Computed values

- non-crystalline Ga-Zn oxide of metal composition Ga:Zn = 1:5, Zn atom (bonded to 4 O; 3.83 Å from the defect) at interstitial H (charge -1; as a hydroxyl; nearest metals Ga at 2.4 Å, Zn at 2.6 Å, Zn at 2.7 Å, Zn at 2.8 Å and Zn at 2.8 Å): r2SCAN (remark: such values missed their lab check; a learned potential made the glass; metals trap two of the electrons, and in HSE06 such forms are almost never as stable as charge +1; includes a lasting rearrangement of the glass) ⁶⁷Zn quadrupole coupling C_Q (eQV_zz/h) 17.8 MHz, quadrupolar asymmetry 0.88
- non-crystalline In-Zn oxide of metal composition In:Zn = 1:5, Zn atom (bonded to 5 O; 3.69 Å from the defect) at an O vacancy (charge 0; the missing O was bonded to 2 In and 2 Zn; nearest metals In at 1.5 Å, Zn at 2.0 Å, In at 2.5 Å, Zn at 2.5 Å and Zn at 3.3 Å): LAK on r2SCAN geometries (remark: such values missed their lab check; a learned potential made the glass; includes a lasting rearrangement of the glass) ⁶⁷Zn quadrupole coupling C_Q (eQV_zz/h) -22.7 MHz